DFT results

We ran r2SCAN meta-GGA on CaMg₅Zn₂ (Immm, no. 71) and found that its calculated density is 2.732 g/cm3, its mean distance to the closest neighbouring atom is 2.849 Å, its cell length a is 3.689 Å, its lattice constant b is 8.687 Å, its unit-cell edge length c is 11.09 Å and its average distance between Zn and its 7 nearest neighbours is 2.840 Å. We ran r2SCAN meta-GGA on ScNbO₄ (I4₁/a, no. 88) and found that its calculated density is 5.091 g/cm3, its mean distance to the closest neighbouring atom is 1.932 Å, its cell length a is 5.006 Å, its unit-cell edge length c is 10.51 Å and its average distance between Sc and its 8 nearest neighbours is 2.231 Å.